When an Y_Al-Sc_Al pair in wurtzite aluminum nitride (P63mc) is calculated with r2SCAN, the energy of the lowest-lying structure found with net charge 0 and pair distance 4.37 Å, referenced to the closest pair is -0.03 eV.

We ran r2SCAN on a P_N-F_N pair in wurtzite gallium nitride (P63mc) and found that its energy of the lowest-lying structure found with net charge +2 and pair distance 4.5 Å, referenced to the closest pair is 0.11 eV.

We ran r2SCAN on a N_O-Mg_Al pair in corundum (alumina) (remark: Mg_Al–N_O(-2) is lower with its parts further apart) and found that its energy of the lowest-lying structure found with net charge -2 and pair distance 3.22 Å, referenced to the closest pair is -0.61 eV, its energy of the lowest-lying structure found with net charge -2 and pair distance 3.43 Å, referenced to the closest pair is -0.68 eV, its energy of the lowest-lying structure found with net charge -2 and pair distance 3.56 Å, referenced to the closest pair is -0.65 eV, its energy of the lowest-lying structure found with net charge -2 and pair distance 3.86 Å, referenced to the closest pair is -0.58 eV, its energy of the lowest-lying structure found with net charge -2 and pair distance 4.16 Å, referenced to the closest pair is -0.54 eV and its energy of the lowest-lying structure found with net charge -2 and pair distance 4.33 Å, referenced to the closest pair is -0.61 eV.

We ran r2SCAN on a Si_Ga-S_As pair in zinc-blende gallium arsenide (F-43m) and found that its energy of the lowest-lying structure found with net charge +2 and pair distance 4.7 Å, referenced to the closest pair is -0.39 eV.

When a Sn_Hf-C_O pair in monoclinic hafnium oxide is calculated with r2SCAN, the energy of the lowest-lying structure found with net charge -2 and pair distance 4.6 Å, referenced to the closest pair is 0.80 eV and the energy of the lowest-lying structure found with net charge -2 and pair distance 4.92 Å, referenced to the closest pair is 0.87 eV.

We ran r2SCAN on an Y_Zr-Ti_Zr pair in monoclinic zirconia and found that its energy of the lowest-lying structure found with net charge -1 and pair distance 4.56 Å, referenced to the closest pair is 0.15 eV.

We ran r2SCAN on a N_C-B_Si pair in 4H-silicon carbide (P63mc) and found that its energy of the lowest-lying structure found with net charge 0 and pair distance 3.61 Å, referenced to the closest pair is 0.49 eV and its energy of the lowest-lying structure found with net charge 0 and pair distance 3.62 Å, referenced to the closest pair is 0.48 eV.

We ran r2SCAN on Cl on O's site next to Si on Ga's site in beta-Ga2O3 (C2/m) and found that its energy of the lowest-lying structure found with net charge +2 and pair distance 3.3 Å, referenced to the closest pair is -0.77 eV, its energy of the lowest-lying structure found with net charge +2 and pair distance 3.55 Å, referenced to the closest pair is -0.75 eV, its energy of the lowest-lying structure found with net charge +2 and pair distance 4.29 Å, referenced to the closest pair is -0.78 eV and its energy of the lowest-lying structure found with net charge +2 and pair distance 4.49 Å, referenced to the closest pair is -0.85 eV.